crystal & system & functional & remark & charge state with minimum formation energy at the Al$_{0.25}$Ga$_{0.75}$N VBM [e] & thermodynamically stable charge state at E$_{F}$ = E$_{CBM}$ in Al$_{0.25}$Ga$_{0.75}$N [e] \\
\hline
V_N near the Si$_{3}$N$_{4}$/Al$_{0.25}$Ga$_{0.75}$N interface on the polar faces of Al$_{0.25}$Ga$_{0.75}$N & 3.9 Å from interface 1 on the Al$_{0.25}$Ga$_{0.75}$N side, metal-face Al$_{0.25}$Ga$_{0.75}$N(0001) in contact with Si$_{3}$N$_{4}$ & r2SCAN & one site in one model; shallow levels aren't counted & 3 & -1 \\